DFT results

crystal & system & functional & remark & ΔE$_{TS}$ relative to the clean surface (gas-phase reference for both) [eV] \\
\hline
the reaction Mo(C6H6)(CO)3* → Mo(CO)3* + C6H6* on Mo(110) precovered with 11.4 H per nm² & 1.75 nm² cell & RPBE//rev-vdW-DF2 & the surface itself rearranges; only an estimate, as no saddle converged; the clean surface's value is doubtful & 3.97 \\
reaction Ru(Me-amd)2(CO)2* → Ru(Me-amd)(CO)2* + Me-amd* on Ru(10-15) precovered with 17.7 Si per nm² & 1.69 nm² cell, Me-amd: N,N'-dimethylacetamidinate & r2SCAN+rVV10//rev-vdW-DF2 & the same calculation in rev-vdW-DF2 missed its lab check on clean surfaces' barriers; the surface itself rearranges; the layer is metastable; DFT didn't follow the whole path; it binds differently on the clean surface; the clean surface's cell may differ in width & 3.55 \\
Si$_{3}$H$_{8}$(ads) → SiH$_{3}$SiHSiH$_{3}$(ads) + H(ads) on TiSi$_{2}$(111) (C54 phase, Si termination, F precoverage 15.4 nm⁻²) & surface cell area 1.36 nm² & optB88-vdW//rev-vdW-DF2 & the same calculation in rev-vdW-DF2 missed its lab check on clean surfaces' barriers; the layer has a lower arrangement that the search missed; the surface itself rearranges; counts from the reactant's rearranged layer; the top may be too high, as its layer is in a higher form than the reactant's; may include a further rebuilding of the surface; it binds differently on the clean surface; the clean surface's value is doubtful & 2.53 \\
reaction Sc(Me-amd)3* → Sc(CH3NC(CH3)NCH2)(Me-amd)2* + H* on Al/Sc-terminated Al3Sc(111) precovered with 2.0 Me-amd per nm² & 2.03 nm² cell, Me-amd: N,N'-dimethylacetamidinate & r2SCAN+rVV10//rev-vdW-DF2 & the same calculation in rev-vdW-DF2 missed its lab check on clean surfaces' barriers; the layer rearranges into a higher form than its reference, and a lower one may exist; it binds differently on the clean surface & 2.06 \\
reaction Co(Me-amd)2* + H* → Co(Me-amd)* + HMe-amd* on Co/Si-terminated CoSi(100) precovered with 10.2 H per nm² & 1.56 nm² cell, HMe-amd: N,N'-dimethylacetamidine, Me-amd: N,N'-dimethylacetamidinate & rev-vdW-DF2 & this method missed its lab check on clean surfaces' barriers; the clean surface was searched harder than the layer; DFT didn't follow the whole path; the clean surface's cell may differ in width; it binds differently on the clean surface & 1.83 \\
cleavage of MoI$_{4}$* into MoI$_{3}$* + I* on a Mo$_{3}$Si(110) slab terminated by Si and pre-covered by 3.7 N(CH$_{3}$)$_{2}$ per nm² & surface cell area 1.35 nm² & RPBE//rev-vdW-DF2 & the barrier may be too high, as the path starts above the reactants' lowest state; the layer rearranges into a higher form than its reference, and a lower one may exist; the search may have missed a lower arrangement of the layer & 4.66 \\
surface reaction Ir(CH$_{2}$CHCH$_{2}$)$_{3}$_ads → Ir(CH$_{2}$CHCH$_{2}$)$_{2}$_ads + CH$_{2}$CHCH$_{2}$_ads on Ir(111) with an O precoverage of 5.0 × 10¹⁴ atoms/cm² & surface cell area 1.61 nm² & RPBE//rev-vdW-DF2 & DFT didn't follow the whole path; the clean surface's value is doubtful; it binds differently on the clean surface & -0.48 \\
the reaction Al(CH3)3* → Al(CH3)2* + CH3* on Al-terminated γ-TiAl(110) precovered with 17.5 F per nm² & 1.37 nm² cell & optB88-vdW//rev-vdW-DF2 & the same calculation in rev-vdW-DF2 missed its lab check on clean surfaces' barriers; the layer has a lower arrangement that the search missed; the barrier may be too high, as the path starts above the reactants' lowest state; the surface itself rearranges; the search may have missed a lower arrangement of the layer; may include a further rebuilding of the surface; it binds differently on the clean surface & 0.55 \\